Calculated properties

HISS predicts that Ge_N in wurtzite GaN (total spin moment of 2 μB in the +1 charge state and 1 μB in the 0 charge state) (remark: such values missed their lab check) has an emission width at 0 K (hole capture at charge 0) of 0.39 eV.
optB88-vdW//rev-vdW-DF2 predicts that the reaction MoO2(acac)2* → MoO(acac)2* + O* on Mo(110) precovered with 9.1 H per nm² (1.75 nm² cell, acac: acetylacetonate) (remark: the same calculation in rev-vdW-DF2 missed its lab check on clean surfaces' barriers; the barrier may be too high, as the path starts above the reactants' lowest state; only an estimate, as no saddle converged; it binds differently on the clean surface) has an energy of the transition state less that on the clean surface, both relative to the gas of 0.81 eV.
rev-vdW-DF2//r²SCAN+rVV10 predicts that the reaction O-H* + AlH3(NMe3) → O-AlH2(NMe3)* + H2 (AlH3(NMe3) = trihydrido(trimethylamine)aluminium) on model SiOCH: methylated a-SiO₂, 2.8 Si-CH₃ nm⁻², 1.4 OH nm⁻² (supercell area of 1.45 nm²) (remark: r2SCAN+rVV10 missed its lab check on barriers; one patch of a glass that a learned potential made; the slab may have a lower form) has an activation barrier (from the adsorbed state) of 0.53 eV and a transition-state energy (relative to the separated reactants) of -0.23 eV.
scalar-relativistic MP2 predicts that a pair of neutral Be and Cs atoms in vacuum (lowest state identified, atoms colliding head-on, vs. initial relative kinetic energy) (remark: not checked against measurements) has a distance of closest approach (at 1000 eV) of 0.3841 Å and a distance of closest approach (at 3000 eV) of 0.238 Å.
HSE06 + one-dimensional multiphonon theory predicts that As on Si's site next to a vacancy of C in 4H-SiC (P63mc) (on the hexagonal site of C and the hexagonal site of Si, net spin 0 μB at charge +1 and 1 μB at charge 0) (remark: the carrier changes its orbital on the way; from an extrapolated curve; other routes probably dominate; such values missed their lab check badly, and real capture can be far faster) has a direct multiphonon capture cross-section at 300 K (electron capture at charge +1) of 1.4e-15 cm², a direct multiphonon capture cross-section at 150 K (electron capture at charge +1) of 1.6e-15 cm², a direct multiphonon capture cross-section at 450 K (electron capture at charge +1) of 1.5e-15 cm², a direct multiphonon capture coefficient at 300 K (electron capture at charge +1) of 2.8e-08 cm³/s and an activation energy of the capture cross-section near 300 K (electron capture at charge +1) of 0.00 eV.
DFT (r2SCAN) gives a Zn atom (neighbours O at 1.90, 1.92, 1.95 and 2.12 Å; nearest metal Zn at 2.82 Å; 2.53 Å from the defect) at interstitial H (charge +1; as a hydroxyl; nearest metals Zn at 2.4 Å, Zn at 2.5 Å, In at 2.6 Å, Ga at 2.9 Å and In at 3.0 Å) in a-InGaZnO₄ model prepared by cooling at 3 K/ps (remark: not checked against measurements; a learned potential made the glass; includes a lasting rearrangement of the glass; without the cell's charged background, about 0.2 eV higher per unit of positive charge; with the core hole its sign may differ) an initial-state Zn 1s binding-energy shift (relative to its element's mean in the defect-free film) of 0.30 eV and an initial-state Zn 1s binding-energy shift (relative to the same atom without the defect) of 0.32 eV.
DFT (r2SCAN) gives Hᵢ in RuTi intermetallic (Pm-3m) (lowest-energy site, H coordinated by 2 Ru and 2 Ti) (remark: rough, from a coarse k-mesh) a relaxation volume of 3.8 Å³.
HSE06 at r²SCAN's lattice gives the (Si_Zr–Ti_Zr) defect complex in monoclinic ZrO₂ (P2₁/c) (charge 0, C1 symmetry, local vibrational mode: the 3rd highest of 3) (remark: its lab check passed, but had no case like this; the structure may be metastable in r2SCAN; may lie within the host's longitudinal optical band) a harmonic wavenumber of 862 cm-1.